Simulation summary

With optB88-vdW//rev-vdW-DF2, we obtain for the loss of one H atom from adsorbed CH3C(C)CH2 to the Mo(110) surface, leaving CH3C(C)CH* and H* (remark: not checked against measurements) a reaction energy E_rxn, non-interacting separate adsorbates of -0.46 eV.
With optB88-vdW//r²SCAN+rVV10, we obtain for the reaction Mo(MeCp)(CO)2(NO) → O* + C8H7MoNO2* (Mo(MeCp)(CO)2(NO) = dicarbonyl(methylcyclopentadienyl)(nitrosyl)molybdenum) at a full inhibitor layer of bis(dimethylamino)dimethylsilane (bound by SiMe2(NMe2)2 → SiC4H12N* + C2H6N*; 1.1 per nm²) on pristine (100) surface of TiN (1.78 nm² of surface per supercell) (remark: not checked against measurements) a reaction energy from the separated reactants to the adsorbed products of -2.75 eV.
Calculations on SiH3* → SiH2* + H* on the Si-terminated TaSi2(10-12) surface with RPBE//rev-vdW-DF2 (remark: not checked against measurements) yield a reaction energy E_rxn, non-interacting separate adsorbates of -0.24 eV.
Calculations on the reaction [C5H13O2Si]* + Ru(tmm)(CO)3 → [C5H13O2Si]Ru(tmm)(CO)2* + CO (Ru(tmm)(CO)3 = tricarbonyl(trimethylenemethane)ruthenium) at a full inhibitor layer of trimethoxy(propyl)silane (bound by Si(nPr)(OMe)3 → SiC5H13O2* + CH2O* + ½ H2; 2.0 per nm²) on bare W(110) (1.48 nm² cell) with r²SCAN+rVV10 (remark: not checked against measurements) yield a reaction energy from the separated reactants to the adsorbed products of 1.13 eV.